First-principles data

According to DFT (r2SCAN), the barium platinum americium oxide Ba2PtAmO6 (No. 12) has an energy above hull of 0.0 meV/atom, a cohesive energy of 5.33 eV/atom, a density of 9.05 g/cm³ and a formation energy with spin-orbit coupling of -2.475 eV/atom.
According to r2SCAN+rVV10, thallium gallium ditelluride (No. 140) has a mean electron effective mass of 0.19 m_e.
According to DFT (r2SCAN), RbPa(BO3)2 (No. 15) has a field gradient Vzz (Rb) of 4.54 ×10²¹ V/m², a field gradient's asymmetry (Rb) of 0.07, a quadrupole coupling size (Rb) of 14.7 MHz, a highest NQR line (Rb) of 7.34 MHz, a field gradient Vzz (Pa) of 10.4 ×10²¹ V/m² and a field gradient's asymmetry (Pa) of 0.21.
At the DFT (r2SCAN) level, NaLiCeS3 (P21/m) shows a hole mass (at 2° from [101]) of 0.76 m_e, a hole mass (along b) of 3.8 m_e and a hole mass (at 15° from [10−1]) of 13 m_e.
At the r2SCAN+rVV10 level, AlSiPo (R-3m) shows a volume of 28.5 Å³/atom.
According to DFT (r2SCAN), Ca2Ag5Zn5 (Pmmm) has a resistivity times mean free path along worst axis of 13.9 ×10⁻¹⁶ Ω m².
At the DFT (r2SCAN) level, the platinum beryllium silicide PtBeSi (No. 62) shows a mean interband ε2 from 800 to 2500 nm of 16.
At the DFT (r2SCAN) level, intermetallic YMgRhAg (No. 216) shows an elastic constant (C11) of 116 GPa, an elastic constant (C12) of 79.5 GPa and an elastic constant (C44) of 24.4 GPa.